Relaxed structures from a DFT study of the aqueous cleavage of the In-N bond of In(OH)2(H2O)-NHIn(OH)2(H2O) (a cluster model of InN) by HF; 3 further explicit waters

They can include metastable forms and fragments. Learned potentials proposed many of the starting structures.

An intermediate (1 F, 16 H, 2 In, 1 N and 9 O atoms, singlet), relaxed in B3LYP-D4 in a continuum of water:
29
pbc="F F F"
O 1.177 -2.346 0.013
In 1.301 -0.752 1.369
O -0.56 -1.655 2.347
O 2.406 -0.993 3.087
N 0.096 0.924 0.787
In -1.571 0.424 -0.609
O -0.767 -1.548 -1.463
O -2.476 -0.602 1.046
O -2.627 2.417 0.131
F -3.263 0.124 -1.816
O -0.541 1.516 -2.116
O 1.998 0.873 -2.174
O 3.044 0.173 0.147
H 1.987 -2.393 -0.518
H -1.394 -1.27 1.859
H -2.611 3.111 -0.549
H 3.271 -0.572 2.974
H -0.317 1.34 1.627
H -1.451 -2.237 -1.453
H -3.141 -1.237 0.743
H 0.68 1.653 0.37
H -3.567 2.288 0.338
H 0.013 -1.919 -0.911
H -0.948 1.363 -2.981
H 2.454 1.622 -2.584
H -0.654 -1.418 3.283
H 1.016 1.128 -2.162
H 3.758 -0.46 -0.03
H 2.686 0.448 -0.754

The products' complex (1 F, 16 H, 2 In, 1 N and 9 O atoms, singlet), relaxed in B3LYP-D4 in a continuum of water:
29
pbc="F F F"
O -1.707 -3.07 2.034
In 1.66 1.524 -0.438
O 2.863 3.164 -0.045
O 1.998 -0.391 0.362
N 2.95 0.963 -2.249
In -2.025 -1.215 0.598
O -0.096 1.73 -1.569
O -2.211 0.561 -0.782
O -0.92 -0.146 2.044
F -3.843 -0.767 1.538
O -2.962 -2.546 -0.708
O 0.363 1.941 1.393
O -0.058 -1.68 -0.44
H -1.708 -3.916 1.556
H 2.552 3.605 0.759
H -1.497 0.049 2.797
H 1.954 -0.358 1.33
H 3.918 0.784 -1.97
H 0.05 1.551 -2.509
H -0.865 -3.047 2.517
H 2.609 0.116 -2.711
H 2.973 1.704 -2.955
H -1.34 1.026 -1.092
H -2.348 -2.779 -1.42
H -0.199 1.107 1.654
H -2.766 1.26 -0.402
H -0.269 2.66 1.241
H 0.782 -1.202 -0.083
H 0.142 -2.628 -0.451

The reactants' complex (1 F, 16 H, 2 In, 1 N and 9 O atoms, singlet), relaxed in B3LYP-D4 in a continuum of water:
29
pbc="F F F"
O 2.646 0.564 0.546
In 1.816 -0.769 -0.839
O 3.044 -1.97 -1.966
O -2.495 1.108 2.263
N -0.343 -0.809 -0.863
In -1.254 0.132 0.907
O -3.088 -1.315 0.472
O 0.358 1.755 1.006
O 1.709 -2.281 0.896
F 0.02 2.701 -1.418
O -2.173 1.588 -0.7
O -0.28 -1.3 2.163
O 1.669 0.999 -2.305
H 3.012 0.072 1.296
H 3.116 -1.611 -2.863
H -2.468 0.636 3.108
H -3.335 -1.377 -0.466
H -0.651 -1.785 -0.901
H -3.888 -0.998 0.924
H 1.275 1.332 0.96
H 0.924 -1.94 1.477
H 1.475 -3.18 0.616
H -0.698 -0.371 -1.717
H -2.752 2.251 -0.294
H -1.391 2.097 -1.077
H 0.289 2.249 0.145
H -0.075 -0.937 3.037
H 1.02 1.709 -1.973
H 2.518 1.451 -2.435
